Q: What does DFT-PBE give for orthorhombic Pt$_{2}$GeSi (Pmc2$_{1}$, orthorhombic) (ε$_{biax}$ = +2% in the (001) plane, all other strains zero)?
A: The density of states within about 0.2 eV of the Fermi level is 0.276 states/eV per atom, the energy relative to the unstrained cell is 12.69 meV/atom and the mean in-plane stress, positive in tension is 6.017 GPa.

Q: What does DFT-PBE give for In4GaN3As2 (R3m)?
A: The density of states within about 0.2 eV of the Fermi level is 0.174 states/eV per atom.

Q: What does DFT-PBEsol give for C40 NbSi2 (P6422) (+3% uniaxial strain along [1-100])?
A: The density of states within about 0.2 eV of the Fermi level is 0.377 states/eV per atom, the energy relative to the unstrained cell is 13.15 meV/atom and the uniaxial stress, positive in tension is 9.443 GPa.

Task: estimate the DFT-r2SCAN result for orthorhombic NiPdGe$_{2}$ (Pmn2$_{1}$, orthorhombic) (under biaxial strain of -3% in the (001) plane).
Answer: density of states within about 0.2 eV of the Fermi level 0.330 states/eV per atom, energy relative to the unstrained cell 19.12 meV/atom and mean in-plane stress, positive in tension -6.859 GPa

Q: What does DFT-r2SCAN give for trigonal Y$_{2}$PTe$_{2}$S (P-3m1, trigonal) (under 4 GPa)?
A: The density of states within about 0.2 eV of the Fermi level is 0.842 states/eV per atom.

Task: estimate the PBE+D3(BJ) result for monoclinic TaPtS$_{4}$ (P2/m, monoclinic) (under 3 GPa).
Answer: density of states within about 0.2 eV of the Fermi level 0.574 states/eV per atom

Task: estimate the DFT-PBEsol result for rhombohedral BiFeO$_{3}$ (bismuth ferrite) (R3c, rhombohedral) (remark: not the ground state).
Answer: density of states within about 0.2 eV of the Fermi level 0.604 states/eV per atom and largest spin moment on one atom 2.795 μB
As measured, BiFeO3 (R3c) has an ordered moment of 3.75 μB (R3c, for Fe).

Task: estimate the DFT-PBE result for cubic CoCuAl (F-43m, cubic) (under biaxial strain of +1% in the (111) plane).
Answer: density of states within about 0.2 eV of the Fermi level 1.033 states/eV per atom, mean Fermi velocity 2.570 10⁵ m/s, spin polarisation near the Fermi level -42.65 %, largest spin moment on one atom 0.725 μB, energy relative to the unstrained cell 0.137 meV/atom and mean in-plane stress, positive in tension 0.227 GPa